Holes in Sr6GeO8 (space group Fm-3m) was studied in r²SCAN+SOC, where its Seebeck coefficient at 600 K and a carrier concentration of 1e+18 cm⁻³ equals 776 uV/K, its Seebeck coefficient at 600 K and a carrier concentration of 1e+19 cm⁻³ equals 578 uV/K, its Seebeck coefficient at 600 K and a carrier concentration of 1e+20 cm⁻³ equals 380 uV/K and its Seebeck coefficient at 600 K and a carrier concentration of 1e+21 cm⁻³ equals 182 uV/K.

KSb2 (space group C2/m) was studied in r²SCAN and r²SCAN+rVV10, where its highest polar longitudinal optical phonon frequency equals 172 cm^-1.